First-principles data

crystal & space group & method & remark & result \\
\hline
monoclinic B$_{2}$BaCdO$_{6}$Sr & Cm, #8 & DFT-PBEsol & - & VRH shear modulus G 37.64 GPa; isotropic Young's modulus in the Voigt–Reuss–Hill (VRH) scheme 99.44 GPa; maximum zone-centre vibrational frequency of the computational cell 1239 1/cm; ΔE$_{mix}$ vs. C2/m Ba$_{2}$CdB$_{2}$O$_{6}$ and C2/m Sr$_{2}$CdB$_{2}$O$_{6}$ 7.606 meV atom⁻¹; Voigt-Reuss-Hill Poisson ratio ν$_{VRH}$ 0.321; longitudinal sound velocity v$_{l}$ (polycrystalline) 5.160 km s⁻¹ \\
tetragonal BeHg$_{2}$MgTe$_{4}$ & I$\bar{4}$2m, #121 & DFT (LDA) & - & volume 29.7 A^3/atom \\
cubic CdF$_{6}$Na$_{2}$ & Fm$\bar{3}$m, #225 & MGGAC & doubtful: a missing or small moment may come from starting with too little spin, or none & density of states within about 0.2 eV of the Fermi energy 0.755 states/eV per atom \\
rhombohedral BHfSTi & R3m, #160 & DFT (r2SCAN) & - & density of states within about 0.2 eV of the Fermi energy 0.422 states/eV per atom; mean carrier speed at the Fermi energy 4.006 10⁵ m/s; ħω_p (directional average) 3.681 eV; bare in-plane plasma frequency ω$_{p}$,ab 4.289 eV; ω$_{p}$ ∥ c 1.966 eV; directionally averaged resistivity–mean free path product 15.70 10⁻¹⁶ Ω m² \\